Relaxed structures from a DFT study of La on Hf's site in a stack of monoclinic HfO2(010) between TiN(001) electrodes with 7.5 more O per nm²

They can include metastable forms and reference structures, such as a clean host or a free molecule. Learned potentials proposed many of the starting structures, and made any amorphous part.

A periodic cell (Hf55LaN60O128Ti60), relaxed in r2SCAN:
304
Lattice="10.59 0 0 3.6134 10.0883 0 0.1705 -0.6816 30.7804" pbc="T T T"
Ti 1.578 4.245 0.017
Ti 3.885 5.972 0.037
Ti 12.756 8.485 0.048
Ti 3.294 1.733 0.164
N 10.099 4.843 0.227
N 8.278 7.243 0.17
N 9.588 0.369 0.349
N 1.223 2.176 0.331
N 7.574 3.093 0.343
N 3.588 3.86 0.31
N 5.954 5.49 0.25
N 12.442 6.376 0.282
N 10.712 8.89 0.267
N 5.303 1.44 0.364
N 4.265 7.979 0.352
N 6.578 9.711 0.359
Ti 10.027 4.722 2.133
Ti 8.321 7.227 2.107
Ti 7.696 3.015 2.238
Ti 9.456 0.494 2.295
N 7.395 0.914 2.263
Ti 5.346 1.337 2.337
Ti 1.179 2.178 2.314
N 12.096 4.282 2.29
N 8.022 5.143 2.3
Ti 5.981 5.539 2.285
N 3.905 5.949 2.32
Ti 12.413 6.38 2.317
N 12.747 8.467 2.333
Ti 10.663 8.904 2.261
Ti 6.6 9.685 2.326
N 0.93 0.051 2.373
N 3.267 1.749 2.359
N 9.743 2.612 2.397
N 5.639 3.449 2.393
Ti 3.617 3.865 2.371
N 10.354 6.803 2.389
N 6.299 7.614 2.393
Ti 4.246 8.038 2.37
N 8.641 9.302 2.369
Ti 12.077 4.293 4.442
Ti 0.906 0.07 4.487
N 9.442 0.491 4.463
Ti 7.39 0.909 4.474
N 5.337 1.328 4.484
Ti 3.283 1.748 4.463
N 1.211 2.178 4.461
Ti 9.733 2.625 4.463
N 7.703 3.023 4.487
Ti 5.67 3.441 4.492
N 3.579 3.856 4.469
N 10.059 4.701 4.458
Ti 8.039 5.112 4.487
N 5.977 5.528 4.475
Ti 3.901 5.954 4.477
N 12.416 6.379 4.474
Ti 10.355 6.795 4.462
N 8.334 7.206 4.492
Ti 6.315 7.614 4.509
N 4.223 8.051 4.48
Ti 12.722 8.468 4.458
N 10.69 8.884 4.462
Ti 8.66 9.281 4.486
N 6.591 9.73 4.488
N 0.922 0.07 6.59
Ti 9.431 0.482 6.613
Ti 5.325 1.325 6.649
N 3.26 1.767 6.579
Ti 1.202 2.222 6.622
N 9.752 2.605 6.582
N 5.646 3.439 6.616
Ti 3.557 3.869 6.58
N 12.094 4.293 6.557
N 8.039 5.105 6.563
Ti 5.98 5.526 6.629
N 3.898 5.957 6.632
N 10.371 6.764 6.65
Ti 4.185 8.043 6.579
N 12.753 8.46 6.557
N 8.65 9.295 6.553
Ti 6.626 9.728 6.633
N 7.385 0.905 6.683
Ti 7.73 3.003 6.685
Ti 12.41 6.369 6.666
N 6.296 7.625 6.662
Ti 10.697 8.893 6.709
Ti 10.071 4.68 6.844
Ti 8.367 7.184 6.812
N 9.475 0.38 8.585
N 5.201 1.442 8.598
N 1.224 2.193 8.589
N 3.541 3.925 8.597
N 4.214 8.047 8.64
N 10.809 8.817 8.608
N 6.58 9.731 8.617
N 7.683 3.019 8.681
N 5.954 5.53 8.67
N 12.439 6.422 8.696
N 8.296 7.072 8.725
Ti 0.896 0.086 8.784
N 10.11 4.665 8.781
Ti 5.637 3.422 8.898
Ti 3.918 5.935 8.902
Ti 6.226 7.659 8.924
Ti 7.475 0.845 9.029
Ti 3.167 1.931 9.157
Ti 10.37 6.881 9.295
Ti 12.796 8.391 9.267
Ti 9.691 2.617 9.501
Ti 12.149 4.153 9.482
Ti 7.996 5.085 9.595
Ti 8.343 9.81 9.684
O 6.428 0.343 10.485
O 1.058 0.379 10.523
O 8.635 1.303 10.592
O 2.733 3.025 10.659
O 5.57 3.305 10.668
O 3.75 0.821 10.761
O 10.901 3.088 10.81
O 3.947 5.874 10.809
O 11.32 7.814 10.793
O 6.056 7.929 10.802
O 9.342 6.172 10.858
O 8.626 3.736 10.969
O 11.985 5.296 11.003
O 13.642 8.415 11
O 6.911 5.524 11.062
O 8.55 8.589 11.098
Hf 4.818 9.105 11.94
Hf 10.285 4.713 11.989
Hf 5.166 4.765 12.002
Hf 12.872 6.82 12.145
Hf 10.267 9.146 12.052
Hf 7.599 7.053 12.207
Hf 3.003 1.928 12.363
Hf 8.311 2.102 12.39
O 1.499 0.745 13.049
O 6.818 0.839 13.026
O 4.437 3.239 13.235
O 11.384 5.874 13.313
O 6.116 5.962 13.316
O 9.744 3.279 13.412
O 3.499 5.654 13.396
O 8.759 5.715 13.435
O 3.687 8.192 13.424
O 11.69 8.342 13.365
O 6.367 8.416 13.37
O 1.834 3.225 13.458
O 7.072 3.336 13.467
O 9.041 8.254 13.482
O 4.139 0.779 13.646
O 9.404 0.809 13.582
Hf 11.039 1.925 14.403
Hf 5.705 1.954 14.41
Hf 4.931 6.984 14.562
Hf 10.243 6.951 14.56
Hf 3.056 4.178 14.862
Hf 8.367 4.205 14.908
Hf 7.609 9.244 14.885
Hf 12.893 9.268 14.857
O 0.389 0.215 15.551
O 5.696 0.238 15.573
O 4.71 5.286 15.658
O 9.991 5.304 15.699
O 1.656 2.807 15.925
O 4.286 2.799 15.865
O 6.166 7.875 15.948
O 11.449 7.919 15.926
O 6.958 2.831 15.961
O 9.603 2.813 15.976
O 3.494 7.873 16.005
O 8.804 7.871 16.037
O 7.404 5.345 16.245
O 12.667 5.325 16.212
O 3.037 0.219 16.314
O 8.343 0.246 16.322
Hf 5.761 4.218 17.03
Hf 11.039 4.17 17.044
Hf 4.918 9.262 17.053
Hf 10.225 9.281 17.053
Hf 3.058 1.901 17.442
Hf 12.807 7.024 17.45
Hf 8.35 1.953 17.49
Hf 7.549 6.989 17.506
O 1.357 0.822 18.181
O 6.646 0.886 18.163
O 5.894 5.903 18.213
O 11.203 5.871 18.248
O 4.557 3.202 18.366
O 1.721 3.189 18.452
O 9.751 3.33 18.518
O 8.973 8.382 18.545
O 3.665 8.495 18.545
O 7.144 3.345 18.602
O 6.337 8.377 18.585
O 11.605 8.37 18.59
O 3.349 6.086 18.732
O 8.512 5.919 18.924
O 3.968 0.884 18.979
O 9.259 0.889 18.977
Hf 5.719 1.948 19.646
Hf 10.981 1.919 19.643
Hf 4.941 7.047 19.624
Hf 10.198 6.989 19.646
La 3.054 4.264 20.002
Hf 8.42 4.204 20.084
Hf 12.892 9.239 20.086
Hf 7.603 9.264 20.089
O 5.728 0.202 20.735
O 0.4 0.208 20.769
O 10.159 5.269 20.776
O 4.975 5.409 20.842
O 7.009 2.834 21.115
O 6.195 7.906 21.126
O 11.463 7.862 21.131
O 1.578 2.732 21.218
O 9.602 2.819 21.178
O 3.522 7.865 21.23
O 8.831 7.861 21.209
O 4.453 2.744 21.261
O 3.061 0.233 21.577
O 8.351 0.215 21.577
O 7.542 5.271 21.581
O 12.711 5.313 21.747
Hf 5.787 4.228 22.221
Hf 10.237 9.262 22.246
Hf 11.039 4.219 22.265
Hf 4.948 9.264 22.257
Hf 8.353 1.939 22.661
Hf 3.065 1.958 22.653
Hf 7.549 7.015 22.673
Hf 12.824 7.025 22.721
O 1.347 0.862 23.413
O 6.615 0.892 23.382
O 5.894 5.897 23.497
O 11.142 5.889 23.532
O 9.765 3.343 23.701
O 4.485 3.393 23.721
O 6.337 8.401 23.747
O 8.968 8.414 23.747
O 1.818 3.31 23.808
O 7.117 3.314 23.78
O 3.691 8.419 23.803
O 11.605 8.409 23.792
O 8.553 5.946 24.076
O 3.252 5.971 24.139
O 3.982 0.937 24.168
O 9.262 0.895 24.163
Hf 10.979 1.949 24.831
Hf 5.678 1.977 24.842
Hf 4.929 7.036 24.849
Hf 10.201 7.027 24.843
Hf 3.059 4.231 25.161
Hf 8.327 4.261 25.165
Hf 7.546 9.303 25.291
Hf 12.865 9.272 25.325
O 5.571 0.326 26.113
O 10.833 0.341 26.08
O 9.537 2.965 26.249
O 6.156 8.003 26.231
O 6.889 2.879 26.348
O 4.302 3.029 26.306
O 9.809 5.508 26.311
O 4.495 5.572 26.34
O 11.507 7.884 26.288
O 8.821 7.956 26.327
O 1.614 2.788 26.37
O 12.461 5.242 26.426
O 7.19 5.339 26.421
O 3.554 7.982 26.477
O 8.148 0.295 26.707
O 2.89 0.382 26.674
Hf 10.256 9.13 27.337
Hf 5 9.283 27.353
Hf 10.975 4.162 27.514
Hf 5.699 4.398 27.578
Hf 8.304 2.081 27.674
Hf 2.812 6.463 27.714
Hf 8.287 6.506 27.736
Hf 3.163 2.114 27.782
O 10.018 2.635 28.637
O 4.924 2.807 28.731
O 11.656 5.696 28.669
O 6.584 5.923 28.725
O 9.939 7.49 28.763
O 1.926 3.29 28.93
O 7.25 3.408 28.932
O 9.224 5.053 28.88
O 4.024 5.352 28.921
O 7.663 8.131 28.917
O 0.62 0.301 28.955
O 6.311 -0.165 29.136
O 12.998 7.915 29.06
O 5.245 8.185 29.061
O 3.299 0.753 29.206
O 8.521 0.797 29.249
Ti 10.235 1.394 30.027
Ti 10.571 6.134 30.125
Ti 6.421 7.053 30.248
Ti 8.871 8.602 30.221
Ti 8.194 4.344 30.433
Ti 5.766 2.836 30.462
Ti 4.817 9.276 30.564
Ti 7.469 0.296 30.701

A periodic cell (Hf55LaN60O128Ti60, net moment 0.6 μB), relaxed in HSE06:
304
Lattice="10.59 0 0 3.6134 10.0883 0 0.1705 -0.6816 30.7804" pbc="T T T"
Ti 1.611 4.234 0.03
Ti 3.917 5.942 0.077
Ti 12.711 8.483 0.075
Ti 3.285 1.77 0.189
N 8.275 7.271 0.195
N 1.216 2.184 0.35
N 3.581 3.859 0.33
N 10.107 4.881 0.255
N 5.968 5.529 0.258
N 12.435 6.401 0.322
N 10.719 8.903 0.291
N 9.614 0.352 0.373
N 5.301 1.42 0.387
N 7.542 3.123 0.38
N 4.283 7.987 0.387
N 6.552 9.712 0.39
Ti 10.013 4.745 2.113
Ti 8.334 7.242 2.093
Ti 9.46 0.504 2.264
N 7.395 0.938 2.263
Ti 5.324 1.346 2.343
Ti 7.697 3.001 2.26
N 12.096 4.3 2.301
N 8.03 5.157 2.311
N 3.898 5.96 2.323
Ti 12.422 6.373 2.315
N 12.757 8.47 2.347
Ti 10.692 8.928 2.342
Ti 6.61 9.651 2.334
N 0.933 0.046 2.392
N 3.277 1.748 2.366
Ti 1.183 2.176 2.362
N 9.735 2.622 2.401
N 5.629 3.444 2.404
Ti 3.633 3.882 2.395
Ti 5.978 5.568 2.357
N 10.354 6.797 2.413
N 6.307 7.632 2.411
Ti 4.215 8.059 2.389
N 8.624 9.317 2.397
Ti 12.056 4.241 4.442
Ti 0.902 0.141 4.487
N 9.44 0.499 4.465
Ti 7.39 0.87 4.468
N 5.35 1.335 4.481
Ti 3.261 1.8 4.459
N 1.211 2.187 4.461
Ti 9.758 2.614 4.454
N 7.696 3.043 4.488
Ti 5.685 3.501 4.491
N 3.579 3.861 4.472
N 10.066 4.699 4.461
Ti 8.034 5.149 4.488
N 5.985 5.532 4.467
Ti 3.906 5.915 4.473
N 12.414 6.395 4.473
Ti 10.355 6.834 4.465
N 8.337 7.213 4.489
Ti 6.332 7.574 4.519
N 4.232 8.049 4.487
Ti 12.698 8.515 4.462
N 10.684 8.881 4.472
Ti 8.687 9.253 4.49
N 6.582 9.749 4.492
N 12.095 4.304 6.544
N 8.05 5.117 6.535
Ti 4.133 8.07 6.54
N 8.635 9.313 6.541
N 0.923 0.058 6.578
Ti 9.426 0.521 6.636
N 3.276 1.758 6.559
Ti 1.212 2.214 6.573
N 9.75 2.607 6.572
N 5.641 3.439 6.6
Ti 3.557 3.888 6.577
Ti 5.967 5.547 6.568
N 3.885 5.977 6.631
N 10.372 6.754 6.641
N 12.763 8.46 6.56
Ti 10.725 8.917 6.614
Ti 6.662 9.701 6.631
N 7.389 0.924 6.687
Ti 5.313 1.361 6.665
Ti 7.742 2.994 6.679
Ti 12.408 6.34 6.659
N 6.305 7.64 6.656
Ti 10.072 4.672 6.838
Ti 8.392 7.165 6.852
N 9.484 0.403 8.563
N 5.205 1.454 8.574
N 1.262 2.191 8.559
N 7.671 3.087 8.65
N 3.53 3.924 8.564
N 4.221 8.055 8.614
N 10.81 8.831 8.583
N 6.582 9.758 8.588
N 5.952 5.532 8.657
N 12.412 6.408 8.68
N 8.298 7.034 8.697
Ti 0.906 0.079 8.762
N 10.123 4.623 8.753
Ti 5.664 3.469 8.862
Ti 3.91 5.975 8.878
Ti 6.176 7.619 8.899
Ti 7.462 0.759 8.992
Ti 3.144 1.977 9.12
Ti 12.834 8.412 9.232
Ti 10.445 6.946 9.254
Ti 9.653 2.635 9.499
Ti 12.123 4.181 9.458
Ti 8.007 5.126 9.577
Ti 8.3 9.838 9.693
O 6.404 0.328 10.452
O 1.05 0.363 10.488
O 8.595 1.318 10.551
O 2.7 3.027 10.62
O 5.548 3.333 10.616
O 3.737 0.853 10.729
O 10.878 3.093 10.764
O 3.923 5.88 10.782
O 9.345 6.176 10.806
O 11.313 7.824 10.787
O 6.048 7.929 10.778
O 8.624 3.739 10.944
O 11.97 5.288 10.974
O 6.918 5.525 11.032
O 13.644 8.412 10.98
O 8.533 8.598 11.065
Hf 4.81 9.103 11.916
Hf 10.262 4.726 11.958
Hf 5.152 4.779 11.962
Hf 10.254 9.147 12.03
Hf 12.864 6.827 12.119
Hf 7.588 7.06 12.179
Hf 2.994 1.946 12.344
Hf 8.31 2.1 12.367
O 1.489 0.757 13.014
O 6.811 0.844 12.994
O 4.441 3.249 13.205
O 11.369 5.888 13.275
O 6.101 5.973 13.275
O 9.745 3.279 13.388
O 3.491 5.661 13.381
O 8.755 5.717 13.413
O 3.678 8.192 13.408
O 11.675 8.35 13.356
O 6.359 8.418 13.354
O 1.841 3.221 13.459
O 7.085 3.32 13.463
O 9.026 8.25 13.455
O 4.126 0.793 13.633
O 9.398 0.816 13.575
Hf 11.036 1.924 14.393
Hf 5.704 1.954 14.395
Hf 4.927 6.985 14.544
Hf 10.237 6.953 14.541
Hf 12.891 9.268 14.844
Hf 3.061 4.183 14.852
Hf 8.374 4.204 14.893
Hf 7.605 9.251 14.869
O 0.388 0.213 15.537
O 5.695 0.235 15.551
O 4.717 5.284 15.637
O 9.999 5.3 15.674
O 1.657 2.813 15.919
O 4.289 2.804 15.853
O 6.163 7.88 15.933
O 11.447 7.917 15.916
O 6.959 2.834 15.953
O 9.604 2.818 15.967
O 3.493 7.877 15.997
O 8.8 7.877 16.022
O 7.408 5.339 16.24
O 12.674 5.32 16.214
O 3.035 0.218 16.31
O 8.339 0.242 16.317
Hf 5.762 4.216 17.023
Hf 11.04 4.173 17.04
Hf 4.919 9.262 17.047
Hf 10.225 9.28 17.044
Hf 3.053 1.902 17.435
Hf 12.806 7.021 17.445
Hf 8.347 1.949 17.483
Hf 7.545 6.986 17.495
O 1.358 0.824 18.175
O 6.645 0.884 18.155
O 5.885 5.905 18.198
O 11.191 5.877 18.232
O 4.554 3.198 18.359
O 1.721 3.191 18.453
O 9.749 3.321 18.514
O 8.97 8.373 18.537
O 3.666 8.487 18.54
O 7.141 3.336 18.599
O 6.334 8.368 18.581
O 11.602 8.364 18.585
O 3.326 6.09 18.757
O 8.504 5.919 18.926
O 3.969 0.884 18.977
O 9.26 0.888 18.976
Hf 5.715 1.941 19.645
Hf 10.977 1.915 19.644
Hf 4.935 7.037 19.625
Hf 10.192 6.983 19.645
La 3.057 4.253 20.008
Hf 8.419 4.202 20.083
Hf 12.892 9.238 20.084
Hf 7.601 9.262 20.087
O 5.722 0.196 20.734
O 0.394 0.204 20.77
O 10.152 5.264 20.775
O 4.973 5.398 20.838
O 7.008 2.834 21.117
O 6.19 7.906 21.126
O 11.459 7.864 21.13
O 1.578 2.736 21.222
O 9.6 2.821 21.184
O 3.518 7.87 21.239
O 8.825 7.864 21.212
O 4.451 2.746 21.265
O 3.053 0.228 21.58
O 8.346 0.21 21.582
O 7.537 5.263 21.588
O 12.703 5.307 21.744
Hf 5.786 4.222 22.228
Hf 10.236 9.259 22.25
Hf 11.037 4.216 22.272
Hf 4.946 9.259 22.262
Hf 3.061 1.95 22.66
Hf 8.35 1.931 22.669
Hf 7.543 7.004 22.677
Hf 12.817 7.014 22.727
O 1.346 0.857 23.418
O 6.616 0.888 23.384
O 5.889 5.892 23.5
O 11.138 5.884 23.537
O 9.766 3.327 23.714
O 4.483 3.379 23.732
O 1.818 3.3 23.822
O 7.117 3.305 23.792
O 3.686 8.404 23.816
O 6.332 8.388 23.751
O 8.964 8.399 23.753
O 11.602 8.397 23.794
O 8.546 5.937 24.093
O 3.981 0.93 24.182
O 9.257 0.89 24.186
O 3.245 5.959 24.154
Hf 10.979 1.936 24.847
Hf 5.679 1.968 24.854
Hf 4.919 7.023 24.86
Hf 10.192 7.019 24.852
Hf 3.061 4.222 25.181
Hf 8.332 4.249 25.183
Hf 7.547 9.295 25.299
Hf 12.863 9.264 25.34
O 5.579 0.308 26.112
O 10.845 0.317 26.088
O 6.145 8.002 26.227
O 4.311 3.02 26.323
O 9.546 2.96 26.278
O 9.813 5.497 26.329
O 8.816 7.945 26.346
O 11.49 7.892 26.282
O 1.621 2.778 26.385
O 6.9 2.861 26.36
O 4.498 5.559 26.358
O 12.475 5.224 26.47
O 7.204 5.318 26.454
O 3.546 7.965 26.509
O 2.901 0.362 26.709
O 8.162 0.279 26.757
Hf 10.253 9.123 27.353
Hf 5.006 9.261 27.369
Hf 10.983 4.144 27.536
Hf 5.708 4.383 27.602
Hf 8.31 2.074 27.708
Hf 3.175 2.103 27.806
Hf 2.828 6.44 27.758
Hf 8.306 6.488 27.762
O 10.036 2.617 28.665
O 11.65 5.68 28.707
O 6.595 5.926 28.743
O 4.922 2.808 28.755
O 9.941 7.481 28.787
O 1.936 3.284 28.949
O 7.255 3.409 28.938
O 9.22 5.048 28.932
O 0.627 0.268 28.982
O 4.044 5.35 28.959
O 7.679 8.115 28.958
O 13.002 7.888 29.103
O 5.272 8.178 29.098
O 6.318 -0.177 29.156
O 3.303 0.763 29.246
O 8.516 0.829 29.32
Ti 10.274 1.365 30.022
Ti 10.558 6.085 30.138
Ti 8.898 8.593 30.217
Ti 6.433 7.012 30.267
Ti 5.722 2.841 30.506
Ti 8.109 4.315 30.476
Ti 4.845 9.232 30.595
Ti 7.431 0.328 30.742
